DFT results

With r²SCAN with HSE06 band edges, we obtain for a Ni(Cu) center in monoclinic Cu10Te4S13 [#8] (site 2a at 0 0 0) (remark: further charges may be stable) a transition level above valence band (0/-1) of 0.92 eV and a transition level below conduction band (0/-1) of 0.33 eV.
With r²SCAN+rVV10 with HSE06 band edges, we obtain for F on Te's site in CuGa2AsTe2 [I-4m2] a transition level above valence band (+1/-1) of 0.49 eV and a transition level below conduction band (+1/-1) of 0.45 eV.
Calculations on the (Mg(Ga)–C(O)) defect complex in β-Ga2O3 with r2SCAN meta-GGA yield a transition level above valence band (0/-1) of 2.50 eV and a transition level above valence band (-1/-2) of 2.81 eV.
With HSE06 hybrid DFT, we obtain for an Y(Cd) center in hexagonal CdS [#186] (site 2b at 1/3 2/3 0.17) a transition level above valence band (+1/0) of 2.14 eV and a transition level below conduction band (+1/0) of 0.03 eV.
Calculations on a C(N) center in triclinic Ca4TiN4 [#2] (site 2i at 0.12 0.17 0.57) with r²SCAN with HSE06 band edges yield a transition level above valence band (+1/0) of 0.65 eV, a transition level below conduction band (+1/0) of 1.83 eV, a transition level above valence band (0/-1) of 1.36 eV and a transition level below conduction band (0/-1) of 1.13 eV.
With HSE06 hybrid DFT, we obtain for an Al(Be) center in tetragonal CdBeTe2 [#122] a transition level above valence band (+1/-1) of 2.30 eV and a transition level below conduction band (+1/-1) of 0.43 eV.
With HSE06 hybrid DFT, we obtain for a Sb(Sn) center in orthorhombic In2SnO5 [#63] a transition level above valence band (+1/0) of 2.89 eV and a transition level below conduction band (+1/0) of 0.03 eV.
With r²SCAN with HSE06 band edges, we obtain for a Mg(Na) center in cubic NaYRuH6 [#216] a transition level above valence band (+1/0) of 3.88 eV and a transition level below conduction band (+1/0) of 0.06 eV.
With r2SCAN meta-GGA, we obtain for the (Y(Hf)–Ca(Hf)) defect complex in monoclinic HfO2 (remark: the host may rearrange around Ca_Hf–Y_Hf(-1)) a transition level above valence band (-1/-3) of 0.83 eV.
With r²SCAN with HSE06 band edges, we obtain for La on Ba's site in BaIn2O4 [P21/m] a transition level above valence band (+1/0) of 3.67 eV and a transition level below conduction band (+1/0) of 0.03 eV.
Calculations on a V(N) center in tetragonal Sr2ZnN2 [#139] with HSE06 hybrid DFT (remark: further charges may be stable) yield a transition level above valence band (+1/0) of 1.65 eV and a transition level below conduction band (+1/0) of 0.02 eV.
Calculations on a Pb(Bi) center in orthorhombic Bi3B5O12 [#62] (site 4c at 0.04 0.25 0.19) with DD-RSH-CAM (remark: further charges may be stable) yield a transition level above valence band (+1/-1) of 1.32 eV and a transition level below conduction band (+1/-1) of 4.59 eV.
Calculations on interstitial H in ScWN3 [R3c] with r²SCAN with HSE06 band edges yield a transition level above valence band (+1/0) of 2.44 eV and a transition level below conduction band (+1/0) of 0.00 eV.
Calculations on a Mg(Cu) center in monoclinic ordered CuAlTe0.5S1.5 [#5] with r²SCAN with HSE06 band edges (remark: further charges may be stable) yield a transition level above valence band (+1/-1) of 2.25 eV and a transition level below conduction band (+1/-1) of 0.13 eV.
Calculations on a Mg(Zr) center in orthorhombic ZrO2 [#29] with r²SCAN with HSE06 band edges (remark: further charges may be stable) yield a transition level above valence band (0/-2) of 1.29 eV and a transition level below conduction band (0/-2) of 4.21 eV.
With HSE06 hybrid DFT, we obtain for a H(i) center in CdTe a transition level above valence band (+1/-1) of 1.34 eV and a transition level below conduction band (+1/-1) of 0.17 eV.
Calculations on a Sb(i) center in monoclinic BaSb2Se4 [#14] with r²SCAN+rVV10 with HSE06 band edges (remark: further charges may be stable) yield a transition level above valence band (+3/+1) of 0.68 eV, a transition level below conduction band (+3/+1) of 0.96 eV, a transition level above valence band (+1/-1) of 1.02 eV and a transition level below conduction band (+1/-1) of 0.63 eV.
With HSE06 hybrid DFT, we obtain for a N(O) center in monoclinic Ge(SeO3)2 [#14] (site 4e at 0.28 0.16 0.98) a transition level above valence band (0/-1) of 2.51 eV and a transition level below conduction band (0/-1) of 3.32 eV.
With HSE06 hybrid DFT, we obtain for the (Sc(Mg)–F(O)) defect complex in MgO (remark: at or just beyond a band edge in HSE06) a transition level above valence band (0/-1) of 6.75 eV and a transition level below conduction band (0/-1) of -0.21 eV.
Calculations on a C(O) center in orthorhombic BaMgTe2O7 [#40] (site 4b at 0.25 0.49 0.96) with HSE06 hybrid DFT yield a transition level above valence band (+4/+2) of 1.75 eV, a transition level below conduction band (+4/+2) of 2.07 eV, a transition level above valence band (+2/0) of 2.18 eV and a transition level below conduction band (+2/0) of 1.63 eV.
With HSE06 hybrid DFT, we obtain for a V(Ta) center in trigonal BaTa2O6 [#162] a transition level above valence band (-4/-5) of 3.36 eV and a transition level below conduction band (-4/-5) of 2.57 eV.
With DD-RSH-CAM, we obtain for a vanadium atom occupying a Mo lattice site in triclinic Y2MoO3(SeO3)3 [#2] a transition level above valence band (0/-1) of 2.26 eV and a transition level below conduction band (0/-1) of 3.11 eV.
Calculations on a Li(Zn) center in rhombohedral K4ZnAs2 [#166] with r²SCAN+rVV10 with HSE06 band edges (remark: further charges may be stable) yield a transition level above valence band (0/-1) of 1.01 eV and a transition level below conduction band (0/-1) of 0.42 eV.
With r²SCAN with HSE06 band edges, we obtain for a C(As) center in rhombohedral ZnGaAsS [#160] a transition level above valence band (0/-1) of 0.04 eV and a transition level below conduction band (0/-1) of 1.87 eV.